r²SCAN run on Al3FeY [Pnma] finished: average QTAIM charge of Y = 1.49 e, average QTAIM charge of Fe = -3.33 e, average QTAIM charge of Al = 0.61 e
r²SCAN run on Al5Mg4 [P63/mmc] finished: intraband plasma frequency = 5.53 eV, RMS Fermi velocity = 7.77 ×10⁵ m/s, bulk resistivity × electron mean free path = 13.2 ×10⁻¹⁶ Ω m², ħω_p,min = 4.51 eV, maximum Drude plasma frequency = 5.98 eV, best-axis ρλ = 11.7 ×10⁻¹⁶ Ω m²